With MACE-MPA-0 (machine-learned potential), we obtain for Sn$_{\mathrm{Al}}$ in Co$_{2}$AlSi$_{2}$ (P-3m1) (1 out of 9) a substitution energy of 2.1 eV.

With DFT-PBEsol, we obtain for the (100) surface of PtAu3 (I4/mmm) (8.2 Å film) a surface energy of 1.5 J/m².

With DFT-PBEsol, we obtain for Hf$_{4}$AuSnN$_{2}$ (P-6m2) a density of states within about 0.2 eV of the Fermi level of 0.369 states/eV per atom, a shear modulus (Hill average) of 88.78 GPa, a Young's modulus (Hill average) of 228.3 GPa, an elastic constant C11 of 278.7 GPa, an elastic constant C12 of 108.8 GPa and an elastic constant C13 of 132.3 GPa.

With DFT-PBEsol, we obtain for Se$_{\mathrm{Si}}$ in 2H-SiC (1 out of 18) a substitution energy of 5.9 eV.

With vdW-DF3-opt1, we obtain for La$_{2}$Cu$_{3}$Si (P6$_{3}$/mmc) a density of states within about 0.4 eV of the Fermi level of 0.461 states/eV per atom.

Calculations on a freestanding sheet of HfSSe (C2/m) (5L) with rVV10 yield an electron affinity of 5.3 eV.

With DFT-HSE06, we obtain for the (10-10) surface of VRu3 (P63/mmc) (4.7 Å film) (remark: doubtful: it includes the strain energy of another functional's geometry) a surface energy of 2.6 J/m².

With r2SCAN+SOC, we obtain for SrMgLaIn (P4mm) (remark: doubtful: it includes the strain energy of another functional's geometry) a formation energy of -0.3 eV per atom.

Calculations on neutral V$_{\mathrm{As}}$ (site 1 of 4) in ordered In$_{0.5}$Ga$_{0.5}$As (R3) (32 atoms per supercell) with DFT-r2SCAN (remark: doubtful: the moment doesn't fit the electron count, so bands are partly filled on this k-mesh) yield a calculated widest gap near the Fermi level of 0.258 eV. Measurements on undoped In0.5Ga0.5As (alloy, F-43m) find a band gap of 0.81 eV.

Calculations on neutral V$_{\mathrm{In}}$ (site 2 of 2) in In$_{2}$BiSbTe$_{4}$ (P2/m) (32 atoms per supercell) with DFT-PBEsol yield a calculated gap between filled and empty levels of 0.000 eV.

With PBEsol+DMFT, we obtain for neutral O$_{\mathrm{i}}$ in VW$_{2}$CN$_{2}$ (P3m1) (24 atoms per supercell) a largest lasting moment of a d shell in the paramagnet of 0.169 μB and a largest instantaneous moment of a d shell of 1.732 μB.

With SOGGA, we obtain for Sc$_{2}$C (P-3m1) a calculated band gap of 0.0 eV.

Calculations on the (001) facet of MgRh$_{4}$Se$_{8}$ (F-43m) (15.6 Å slab) with DFT-r2SCAN yield a density of states within about 0.2 eV of the Fermi level of 0.591 states/eV per atom.

Calculations on the (010) surface of Rb2SrSn2Se4 (C2/m) (8.4 Å film) with DFT (LDA) yield an electron affinity of 2.8 eV.

Calculations on a (001) film of MgCu4P2 (about 9 Å thick (on the ordered crystal's own axes), with Hg for the outermost Mg) with DFT (LDA) yield a work function of 5.0 eV.

Calculations on the (100) facet of BaAu$_{2}$ZnIn (I-4m2) (4.5 Å slab) with DFT-PBEsol yield a work function of 3.2 eV.

With vdW-DF2, we obtain for La$_{4}$RuAu (C2/c) a calculated band gap of 0.0 eV.

With AM05, we obtain for I substituting for S in Hg2STe (I-42d) (1 in 8) (remark: doubtful: it includes the strain energy of another functional's geometry) a substitution energy of 0.0 eV.

With r2SCAN+rVV10, we obtain for Pt$_{2}$S$_{3}$ (R-3m) a density of states within about 0.4 eV of the Fermi level of 0.227 states/eV per atom.

Calculations on the (10-10) facet of Ti$_{3}$ZnN (P6$_{3}$/mmc) (14.7 Å slab) with DFT (LDA) yield a work function of 4.3 eV.

With DFT-r2SCAN, we obtain for neutral V$_{\mathrm{Cu}}$ in TiPt$_{9}$Cu$_{2}$ (P4/mmm) (48 atoms per supercell, pure elements as reference) a formation energy of 1.1 eV.

With HSE12s, we obtain for a freestanding sheet of ordered MoS$_{1.5}$Te$_{0.5}$ (C2/m) (1-layer slab) (remark: doubtful) an electron affinity of 3.5 eV.

With r2SCAN+SOC, we obtain for neutral Au$_{\mathrm{i}}$ in Ti$_{3}$AuC (Pm-3m) (40 atoms per supercell) a density of states within about 0.4 eV of the Fermi level of 0.685 states/eV per atom.

Calculations on neutral Fe$_{\mathrm{Pt}}$ in FePtPdNi$_{5}$ (P4/mmm) (32 atoms per supercell) with DFT-r2SCAN yield a mean outward shift of the defect site's first shell of neighbours of -0.039 Å and a largest shift of a host atom of 0.064 Å.